We ran the study of adsorption in HSE06 (starting from r²SCAN's structures) on the (100) surface of Y2Mo4O15 (P21/c, no. 14) and found that its ΔE_ads(OH) at the HSE06 level is 2.13 eV.
We ran DFT-r2SCAN on ZnGa2S4 (zinc gallium sulfide) (P-42m, no. 111) and found that its calculated VBM–CBM gap is 2.54 eV.
When SrSeO3 (strontium selenite) (P21/m, no. 11) is calculated with DFT-HSE06, the calculated VBM–CBM gap is 4.96 eV.
When Ga2SbP (R3m, no. 160) is calculated with r²SCAN+rVV10, the net spin moment is 0.00 μ_B/atom.
When the (001) surface of Er2Ni2Al (Immm, no. 71) is calculated with DFT-r2SCAN (remark: on (001), next to Al, Er and Ni, at a higher saddle than the lowest, with the bond at 1.40 Å), the r2SCAN TS energy for N2 dissociation relative to the gas-phase molecule and clean surface is 0.137 eV.
We ran r²SCAN+rVV10 on NASICON Nb2(PO4)3 and found that its E_form is -2.62 eV/atom.
We ran DFT-r2SCAN on tetragonal Sr8Fe8O23 (remark: the magnetic order is undecided) and found that its site magnetic moment (max.) is 3.70 μB, its magnetization is 0.41 T, its magnitude of the spin polarization at the Fermi level is 74 % and its energy of the lowest non-ferromagnetic order relative to the ferromagnetic state is -48 meV per magnetic atom.
We ran HSE06, as a correction to r²SCAN+rVV10 on the (110) surface of chalcopyrite copper gallium ditelluride and found that its IP (HSE06) is 5.14 eV and its HSE06 electron affinity of the most stable surface is 3.76 eV.
We ran band alignment (HSE06, as a correction to r²SCAN+rVV10) on the (010) surface of MgZn2Te3 (Cc, no. 9) and found that its min(CBO, VBO) with respect to rutile TiO2 (HSE06) is -2.48 eV, its VBO relative to rutile TiO2 (HSE06, positive for a VBM below that of the rutile) is -2.48 eV and its HSE06 conduction band minimum of the most stable surface referenced to the rutile TiO2 CBM is 1.83 eV.
When YZrRu2 (P4/mmm) is calculated with DFT-r2SCAN, the E_form is -0.55 eV/atom.
We ran r²SCAN+rVV10 on the (130) surface of La2Te2S (Cmc21, no. 36) and found that its surface energy γ is 0.64 J/m².
When a neutral Si vacancy in InSiTe3 (P-31m, no. 162) (Si-rich limit) is calculated with r²SCAN+rVV10, the defect formation energy is 1.88 eV.